DFT results

formula  space group  case  functional  remark  result
3C-SiC  F-43m  interstitial Mo  G₀W₀@r2SCAN + r2SCAN relaxation energies  a lower state may be missing; less sure for a partly filled d or f shell; an unsure finite-size correction; not converged with the cell's size; not checked against measurements  transition level above valence band (+3/+2) 0.68 eV
amorphous Si₃N₄ with surface densities of 4.3 NH₂ and 4.3 NH per nm²  -  reaction NH2* + CF3COOH → O2CCF3* + NH3, 1.16 nm² slab cell, gas phase at 10 Pa  transition-state theory on optB88-vdW//r2SCAN+rVV10  r2SCAN+rVV10 missed its lab check on sticking probabilities; its edge-sharing tetrahedra may be unusually reactive; one patch of a glass that a learned potential made; the slab has a lower form  Arrhenius activation energy of the reaction from the adsorbed state (250 °C) 0.58 eV; log10 of the rate constant of the reaction from the adsorbed state in s⁻¹ (250 °C) 6.9; log10 of the reverse rate constant in s⁻¹ (250 °C) 2.8; log10 of the reaction probability per collision (250 °C) -1.6
bare cubic TaN(100), distorted  -  bis(2,4-dimethylpentadienyl)ruthenium adsorbed, supercell area of 1.54 nm²  optB88-vdW//r2SCAN+rVV10  not checked against measurements; includes a rearrangement of the surface; its electronic state is in doubt; the adsorbed molecule has a nearly broken bond; the ideal slab's distortion is peculiar to this cell  molecular adsorption energy (negative if bound) -4.24 eV
gas-phase dissociative ionization e⁻ + InH3(py) → InH2(py) + H⁺ + 2 e⁻  -  py: pyridine  B2GP-PLYP-D3(BJ)//ωB97X-D3(BJ)  not checked against measurements  thermochemical threshold energy at 0 K 16.65 eV